Calculated properties

Sb2Se3 [Fdd2, No. 43] by GW (G0W0 from HSE06) -> calculated band gap E_g 0.62 eV; vs measured: Sb2Se3 (Pnma): band gap = 1.2 eV (300 K)
Ca2ZnP2 [P2_1/c, No. 14] by r2SCAN -> electron density-of-states effective mass 2.7 m₀, 300 K effective density of conduction-band states N_C 1.1e+20 cm⁻³, CB1–CB2 separation 0.00 eV, m_h* 0.72 m₀, m*_DOS,h 0.86 m₀, effective density of states in the valence band at room temperature 2e+19 cm⁻³
HfTiSbAs [P-6m2] by r2SCAN -> electron occupation of the 5d subshell per hafnium atom 3.2, centroid of the occupied Hf 5d PDOS (E_F = 0) -3.06 eV, electron occupation of the 3d subshell per titanium atom 3.0, centroid of the occupied Ti 3d PDOS (E_F = 0) -2.16 eV, electron occupation of the 5s subshell per antimony atom 1.5, centroid of the occupied Sb 5s PDOS (E_F = 0) -9.93 eV
W3Te2Se4 [P3m1, No. 156] by HSE06 -> calculated smallest valence-to-conduction band separation at the same k-point 1.09 eV, calculated E_g (with SOC) 0.76 eV, calculated minimum direct band gap with spin-orbit coupling 0.76 eV
BaLa5Cr5TiO18 [P3] by r2SCAN+U -> Bader volume averaged over Ba sites 19.6 Å^3, Bader volume averaged over La sites 17.4 Å^3, Bader volume averaged over Cr sites 7.4 Å^3, Bader volume averaged over Ti sites 6.7 Å^3, Bader volume averaged over O sites 11.5 Å^3
ScOsH5 [Cmcm] by HSE06 -> calculated smallest valence-to-conduction band separation at the same k-point 2.31 eV, calculated E_g (with SOC) 1.98 eV, calculated minimum direct band gap with spin-orbit coupling 2.16 eV
sillimanite-type LiZn(SO4)F by r2SCAN shifted to the HSE06 gap -> n_a(589 nm) 1.60, b-axis refractive index at 589 nm 1.62, real part of the refractive index for E ∥ c at 589 nm 1.62
Rb4AgI5 [I4] by r2SCAN+rVV10 -> Bader volume averaged over Rb sites 30.3 Å^3, Bader volume averaged over Ag sites 24.8 Å^3, Bader volume averaged over I sites 58.1 Å^3
YMg2Si2 [I4/mmm, No. 139] by r2SCAN -> L* value 76, a* 0.00, CIELAB b* (+ yellow, − blue) 1, C* value in CIELAB color space 1
Ca2PdPt [Fm-3m, No. 225] by r2SCAN -> calculated E_g (with SOC) 0.00 eV
Ba2Ti3Ta4O18 [P2_1/c, No. 14] by r2SCAN -> calculated smallest valence-to-conduction band separation at the same k-point 3.48 eV, calculated E_g (with SOC) 3.40 eV
Na5Er4Si4O16F [I-4] by HSE06 (remark: 4f levels left out) -> calculated band gap E_g 6.73 eV
C8H20N4P2S2 [P2_1/c, No. 14] by r2SCAN+rVV10 -> calculated band gap E_g 2.98 eV
cubic Sr2NiWO6 [Fm-3m] by r2SCAN+U -> net magnetization 0.00 Bohr magnetons per atom
NpIr2 [Fd-3m], 193Ir Mössbauer spectrum by r2SCAN -> Ir isomer shift relative to Ir metal 1.16 mm/s
Li3Co(CO3)(PO4) [P21/m] by r2SCAN+U -> main component V_zz of the EFG tensor at P 1.13 ×10²¹ V/m², η_Q(P) 0.87